Task: estimate the GGA-PBEsol result for Sc2Ti3N4 (space group P-3m1) (remark: doubtful).
Answer: density of electronic states g(E) within roughly 0.2 eV on either side of the Fermi level 0.430 states/eV per atom

Q: What does r²SCAN-L give for rhombohedral NbSiC2 (space group R3m) (on the lattice of TiSiC2)?
A: The density of electronic states g(E) within roughly 0.2 eV on either side of the Fermi level is 0.435 states/eV per atom and the mean Fermi velocity ⟨v_F⟩ is 3.393 10⁵ m/s.

Task: estimate the MS2 result for tetragonal ScAu2Ga7 (space group I4/mmm).
Answer: density of electronic states g(E) within roughly 0.2 eV on either side of the Fermi level 0.313 states/eV per atom

Task: estimate the OFR2 result for orthorhombic Ta5Nb4 (space group Fmmm).
Answer: density of electronic states g(E) within roughly 0.2 eV on either side of the Fermi level 1.359 states/eV per atom